Within PET-MAD-S 1.6 (machine-learned potential), Sn<sub>2</sub>Pt<sub>2</sub>S<sub>7</sub>Te (space group Cm, #8) is found to have a heat of formation of -0.48 eV atom⁻¹.
Be<sub>2</sub>Cd<sub>3</sub>STe<sub>4</sub> (space group R3m, #160) was studied in rMS-RPBEl, where its heat of formation equals -0.32 eV atom⁻¹.
Ga<sub>6</sub>N<sub>2</sub>Sb<sub>3</sub>As (space group P1, #1) was studied in PBEsol, where its heat of formation equals -0.07 eV atom⁻¹.
RbKZn<sub>2</sub>P<sub>2</sub> (space group P-3m1, #164) was studied in r2SCAN+rVV10, where its heat of formation equals -0.57 eV atom⁻¹.
the zirconium niobium rhenium sulfide ZrNb2ReS8 (space group P3m1) was studied in optPBE-vdW (remark: doubtful), where its heat of formation equals -1.07 eV atom⁻¹.
Sc<sub>3</sub>Bi<sub>2</sub>S (space group Immm, #71) was studied in PET-OMAD-S (machine-learned potential), where its heat of formation equals -1.09 eV atom⁻¹.
Within PET-MAD-S 1.6 (machine-learned potential), YCuIn<sub>3</sub> (space group I4mm, #107) is found to have a heat of formation of -0.36 eV atom⁻¹.
In<sub>2</sub>Ga<sub>2</sub>PAs<sub>3</sub> (space group Pmm2, #25) was studied in PET-OMAD-S (machine-learned potential), where its heat of formation equals -0.24 eV atom⁻¹.
Hf<sub>3</sub>STe<sub>3</sub>Se<sub>2</sub> (space group P1, #1) was studied in r2SCAN+D3(BJ), where its heat of formation equals -1.31 eV atom⁻¹.
Within r2SCAN, Ta<sub>2</sub>Nb (space group P4/nmm, #129) is found to have a heat of formation of 0.00 eV atom⁻¹.
Within r2SCAN+SOC, Hf<sub>3</sub>AuCu<sub>2</sub> (space group P4/mmm, #123) is found to have a heat of formation of -0.23 eV atom⁻¹.
Within PBEsol, Y<sub>3</sub>Sb<sub>2</sub>Te (space group P-3m1, #164) is found to have a heat of formation of -1.31 eV atom⁻¹.
Ti<sub>2</sub>CN (space group Pmma, #51) was studied in rev-vdW-DF2, where its heat of formation equals -1.28 eV atom⁻¹.
ZrNiZnAl (space group P-3m1, #164) was studied in PBEsol, where its heat of formation equals -0.47 eV atom⁻¹.
BaSrSbCl (space group R3m) was studied in r2SCAN, where its heat of formation equals -1.84 eV atom⁻¹.
Within PBEsol, chalcopyrite cadmium silicon arsenide (space group I-42d, #122) is found to have a heat of formation of -0.09 eV atom⁻¹. As measured, it has a formation enthalpy of -74.5 kJ/mol.